{"formula": "chalcopyrite AgAlS2(110) surface", "case": "S termination above AgAl, from the bulk band edges", "xc": "DFT-r2SCAN", "electron affinity [eV]": 3.87}
{"formula": "chalcopyrite CuBSe2", "sg": "I-42d", "case": "(101) surface, ending in Se over B, from the bulk band edges", "xc": "DFT-r2SCAN", "electron affinity [eV]": 3.46}
{"formula": "MgAs2(100) surface", "sg": "I4122", "case": "2 As termination above As, from the bulk band edges", "xc": "DFT-r2SCAN", "electron affinity [eV]": 4.56}
{"formula": "orthorhombic MgSnN2(010) surface", "case": "MgSnN2 termination above MgSnN2, pattern: 2 of 2 that end so, from the bulk band edges", "xc": "DFT-r2SCAN", "electron affinity [eV]": 4.01}